## In2Al3PAs4 in Imm2, under biaxial strain of +1% in the (001) plane
GGA-PBEsol results
longest distance from Al to its first shell of neighbours: 2.487 Å
strain normal to the (001) plane: -1.098 %

## Ba3Sr3Ir3Al2Ga in Cm, uniaxially strained by -1.6% along [010]
r²SCAN results
longest distance from Al to its first shell of neighbours: 2.487 Å
mean transverse strain: 0.478 %

## FeRu3Al12 in Amm2, under biaxial strain of -1.5% in the (001) plane
r²SCAN results
longest distance from Al to its first shell of neighbours: 2.551 Å
strain normal to the (001) plane: 0.879 %

## CoPtNi3Al3 in Amm2
r²SCAN results
longest distance from Al to its first shell of neighbours: 2.785 Å